crystal; space group; system; method; d_min(O-Si) [Å]; displacement of O from the ideal lattice site [Å]
NiSi; Pnma, No. 62; Pt on one Ni site paired with O displaced from the center of a second, vacant Ni site, MnP prototype, 96-site cell, pair distance d = 3.63 Å vs 2.69 Å between their ideal sites, no host neighbors in common, O 3-fold coordinated by Si; r²SCAN; 1.74; 1.14